DFT results

Formula; Case; Method; Remark; Result
Si(100) 2×1 with both atoms of every dimer bearing one H; "etch step (*Si)SiF3 + HF(g) + H2O(g) → *SiH + H2O(g) + SiF4(g) (HF breaking the last Si-Si back bond, with H2O as the proton's relay; once the site has reacted with 2 HF), 1.18 nm² supercell"; transition-state theory on rev-vdW-DF2//r2SCAN+rVV10; r2SCAN+rVV10 missed its lab check on barriers; "log10 of the kinetic constant in s⁻¹ for the adsorbed molecule passing over the barrier at 25 °C -12.6; log10 of the kinetic constant in s⁻¹ for the adsorbed molecule passing over the barrier at 250 °C -2.8; log10 of the kinetic constant in s⁻¹ for the adsorbed molecule passing over the barrier at 600 °C 2.3"
α-cristobalite SiO2(101) with 4.9 NH2 per nm²; reaction N-H* + Sn(NMe2)4 → N-Sn(NMe2)3* + HNMe2 (first ligand exchange), 1.63 nm² cell; transition-state theory on r2SCAN+rVV10; "this method missed its lab check on barriers; the surface is metastable, as it has a lower form"; "log10[k(100 °C)/s⁻¹], starting from the adsorbed state 5.9; log10[k(200 °C)/s⁻¹], starting from the adsorbed state 7.3; log10[k(300 °C)/s⁻¹], starting from the adsorbed state 8.3; log10[k(400 °C)/s⁻¹], starting from the adsorbed state 8.9"
stepped Si(001)-(2×1) with rebonded SB steps, Cl-terminated except at the reaction site; reaction Cl* + H* → HCl(g) (recombinative desorption) at two neighbouring rebonded atoms at a step's foot (Si-Cl and Ge-H), 4.73 nm² supercell; transition-state theory on HSE06-D3(BJ)//r2SCAN+rVV10; "r2SCAN+rVV10 missed its lab check on barriers; the products lie above the transition state; the saddle may be that of another motion"; "common logarithm of the reaction rate constant over the barrier (s⁻¹) at T = 400 °C -3.4; common logarithm of the reaction rate constant over the barrier (s⁻¹) at T = 600 °C 0.6; common logarithm of the reaction rate constant over the barrier (s⁻¹) at T = 800 °C 3.2; common logarithm of the reaction rate constant over the barrier (s⁻¹) at T = 1000 °C 5.0"